Calculated properties

1. monoclinic ordered TiSe1.5S0.5 (space group Pm): r²SCAN+rVV10 exfoliation energy 21.2 meV/Å², exfoliation energy 75 meV/atom, layer states at Fermi level 0.14 per eV per atom, layer band overlap 0.22 eV, layer step in vacuum level 0.01 eV
2. NbBS (space group R-3m): r²SCAN+rVV10 exfoliation energy 25.2 meV/Å², exfoliation energy 37 meV/atom, layer states at Fermi level 0.20 per eV per atom, layer work function 5.81 eV, layer thickness between outermost nuclei 6.44 Å
3. trigonal titanium ditelluride (TiTe2) (space group P-3m1): r²SCAN+rVV10 exfoliation energy 22.5 meV/Å², exfoliation energy 93 meV/atom, layer states at Fermi level 0.44 per eV per atom, layer work function 4.95 eV, layer thickness between outermost nuclei 3.43 Å
4. TaV2S6 (space group P-1): r²SCAN+rVV10 exfoliation energy 20.2 meV/Å², exfoliation energy 65 meV/atom, exfoliation energy from a better stacking 22.3 meV/Å², layer states at Fermi level 0.15 per eV per atom, layer band overlap 0.10 eV